Calculated properties

Hf2ZrNbN (space group P4/mmm)
functional: r²SCAN
states at the Fermi level: 0.54 per eV per atom